Calculated properties

collision-limit rate theory on ωB97M-V//ωB97X-D3(BJ) run on the gas-phase ligand exchange Ni(CH2CHCH2)Cp + In(CH3)3 → Ni(CH3)Cp + In(CH2CHCH2)(CH3)2 (remark: not checked against measurements; no saddle was found, and the real rate may be far lower; one step's saddle wasn't found in DFT; needs a change of spin, so may be far slower; another path, which needs no crossing of spins, may set the rate) finished: log10 of an upper bound on the reaction probability per collision (100 °C, triplet path, high-pressure limit) = -12.2, log10 of an upper bound on the reaction probability per collision (200 °C, triplet path, high-pressure limit) = -9.2, log10 of an upper bound on the reaction probability per collision (300 °C, triplet path, high-pressure limit) = -7.3, log10 of an upper bound on the reaction probability per collision (400 °C, triplet path, high-pressure limit) = -5.9
collision-limit rate theory on ωB97M-V//ωB97X-D3(BJ) run on ligand-exchange pathway from ScBr3 + Al(C2H5)3 to Sc(C2H5)Br2 + Al(C2H5)2Br in the gas phase (remark: not checked against measurements; no saddle was found, and the real rate may be far lower; the pair may be trapped as a complex) finished: log₁₀ of an upper limit to the reaction efficiency per collision at 100 °C in the high-pressure limit = -1.4, log₁₀ of an upper limit to the reaction efficiency per collision at 200 °C in the high-pressure limit = -0.9, log₁₀ of an upper limit to the reaction efficiency per collision at 300 °C in the high-pressure limit = -0.7, log₁₀ of an upper limit to the reaction efficiency per collision at 400 °C in the high-pressure limit = -0.5